formula & space group & functional & V/N [Å3/atom] \\
\hline
ordered CdS$_{0.25}$Se$_{0.75}$ & P$\bar{4}$3m & MS0 & 28 \\